isotropic Eliashberg theory in PBEsol gives the lutetium thorium sulfide LuThS₂ (R3̄m) an isotropic Eliashberg Tc of 0.0 K.